Relaxed structures from a DFT study of Pt on Zn's site in Zn2SnO4 (P4122)

They can include metastable forms and reference structures, such as a clean host or a free molecule. Learned potentials proposed many of the starting structures, and made any amorphous part.

A periodic cell (O64PtSn16Zn31, charge +1, net moment 1 μB), relaxed in DD-RSH-CAM:
112
Lattice="6.133 6.133 -8.6148 6.133 -6.133 -8.6148 -6.133 6.133 -8.6148" pbc="T T T"
Zn 4.694 6.13 -23.669
O 4.537 3.214 -21.649
O 4.551 6.055 -21.593
Zn 6.134 4.747 -21.547
O 7.722 3.208 -21.441
Zn 4.581 7.683 -20.447
O 2.935 4.531 -19.485
Sn 7.568 3.079 -19.396
O 6.217 4.565 -19.447
O 2.935 1.595 -19.277
O 6.223 1.581 -19.342
O 9.057 1.611 -19.272
O 2.928 7.712 -19.276
Zn 4.597 4.593 -18.306
O 7.734 0.086 -17.279
O 1.537 2.856 -17.322
O 7.676 2.941 -17.338
O 1.581 6.206 -17.277
O 1.59 9.04 -17.332
O 4.606 0.072 -17.182
O 10.732 0.183 -17.206
Sn 3.122 1.409 -17.239
Zn 6.145 1.396 -17.232
Sn 9.152 1.493 -17.225
O 4.557 6.218 -17.179
Zn 0.005 7.533 -17.228
Sn 3.069 7.571 -17.227
O 4.516 2.933 -17.131
Zn 1.536 4.617 -16.116
Zn 1.558 10.674 -16.135
O -0.104 1.59 -15.205
O 3.204 1.582 -15.195
O 9.333 1.591 -15.179
O 3.204 7.717 -15.178
Zn 4.758 -0.011 -15.068
O 6.041 1.581 -15.127
Sn -1.504 3.103 -15.068
Sn 4.678 3.065 -15.078
Zn 4.737 6.133 -15.075
Zn -1.409 6.153 -15.074
O -0.092 7.721 -15.127
Sn -1.448 9.209 -15.084
O 3.213 -1.604 -14.969
O 9.34 -1.571 -14.98
O -0.111 4.55 -15.032
O 3.191 4.531 -14.974
O 6.031 4.554 -15.024
O -0.101 10.708 -15.042
Zn 7.665 1.548 -13.982
Zn 1.584 1.55 -14
Zn 1.548 7.682 -14.001
O 4.541 -2.939 -13.017
O 4.556 -0.095 -12.968
O -1.599 3.197 -13.034
O 4.535 3.2 -13.031
O -1.583 6.043 -12.974
O 4.553 6.042 -12.962
Sn 3.064 -1.449 -12.929
Zn 6.129 -1.402 -12.92
Sn 9.201 -1.444 -12.927
O 1.577 -0.083 -12.895
O 7.709 -0.099 -12.868
Zn -0.003 4.741 -12.922
Sn 3.066 4.681 -12.924
Zn 6.132 4.734 -12.921
O 1.58 6.041 -12.879
O 7.73 -2.943 -12.824
O 1.59 3.198 -12.829
O 7.723 3.203 -12.814
Zn -1.534 7.686 -11.865
Zn 4.539 7.678 -11.858
Zn 4.583 1.55 -11.848
O 2.915 -1.579 -10.885
O -3.189 4.52 -10.873
O 2.935 4.546 -10.874
Sn 7.617 -3.064 -10.8
O 6.232 -1.608 -10.808
Zn 1.396 0.01 -10.775
Zn 7.524 -0.004 -10.765
Sn 1.451 3.067 -10.774
Sn 7.586 3.051 -10.767
O 0.096 4.554 -10.828
O 6.235 4.55 -10.812
Zn 1.395 6.134 -10.776
O 6.228 -4.577 -10.66
O 0.09 1.583 -10.724
O 2.93 1.6 -10.67
O 6.222 1.571 -10.721
Zn 4.564 -1.488 -9.72
Zn -1.532 4.56 -9.69
Zn 4.596 4.577 -9.717
O 1.581 0.101 -8.669
O 1.589 2.939 -8.725
O -4.443 6.139 -8.692
Pt 6.134 -4.631 -8.628
O 4.553 0.117 -8.567
Zn -0.001 1.398 -8.618
Sn 3.062 1.468 -8.62
O 4.408 -3.095 -8.495
O -1.593 2.92 -8.507
O 4.532 2.959 -8.515
Zn 1.527 -1.527 -7.544
Zn 1.54 4.577 -7.539
O 3.204 1.607 -6.571
O -0.088 1.572 -6.509
Sn -1.446 3.055 -6.457
O -0.085 4.542 -6.402
O 3.17 -1.57 -6.342
Zn 1.552 1.535 -5.399
Sn 3.061 -1.445 -4.298
O 1.576 -0.082 -4.236
Zn 1.444 -0.043 -2.148
